Calculated properties

low-density non-crystalline InGaZnO4 (mass density 4.75 g/cm³), In atom (neighbours O at 2.09, 2.16, 2.18, 2.22, 2.24 and 2.35 Å; nearest metal Zn at 3.05 Å; 4.38 Å from the defect) at an O vacancy (charge +1; the missing O was bonded to 3 In; nearest metals In at 2.0 Å, In at 2.3 Å, In at 2.4 Å, Ga at 3.3 Å and Ga at 3.7 Å)
functional: HSE06 on r2SCAN geometries
remark: not checked against measurements; a learned potential made the glass; this method's Ga and In couplings were 30 to 70% too small in two measured radicals; the isotropic part lacks core polarization; this form is never the stable one in HSE06
isotropic ¹¹⁵In hyperfine coupling: 39.4 MHz
principal ¹¹⁵In hyperfine value (smallest in size): 38.6 MHz
principal ¹¹⁵In hyperfine value (middle in size): 39.2 MHz
principal ¹¹⁵In hyperfine value (largest in size): 40.3 MHz